ordered BaZr0.5Ti0.5O3 (P4/mmm), started as P4/mmm
functional: GGA-PBE
energy of formation: -3.21 eV per atom

BiSbTe3 (Cm)
functional: LDA
remark: doubtful: it includes the strain energy of another functional's geometry
energy of formation: -0.10 eV per atom